First-principles data

Formula & Functional & Energy difference ΔE with respect to the starting configuration [eV] \\
\hline
Si: silicon with 1 B and 1 Sb added, and 4 Si removed, structure cb9e39 & PBEsol & -1.48 \\